Simulation summary

Ag5InZn (P4/mmm, tetragonal), V_Zn^0, supercell size: 28 atoms, reference: pure elements
functional: MACE-MPA-0 (machine-learned potential)
E_f: 0.6 eV

Mg3Y2 (P4/mmm, tetragonal), V_Mg^0 (site 3 of 4), in the yttrium-rich limit, using a cell of 40 atoms
functional: PBEsol
E_f: 1.1 eV